DFT results

Within PET-MAD-S 1.6 (machine-learned potential), ScHf₂N₃ (P3̄m1) is found to have a formation energy of -2.1 eV per atom. Mg₂CdHgSe₄ (Pm) was studied in DFT (LDA), where its formation energy equals -0.7 eV per atom. Within r²SCAN+D3(BJ), Na2LiBrI2 (Cmcm) (remark: doubtful: it includes the strain energy of another functional's geometry) is found to have a formation energy of -1.7 eV per atom. Ta₂PdAuAl₂ (C2/m) was studied in DFT (r2SCAN), where its formation energy equals -0.4 eV per atom.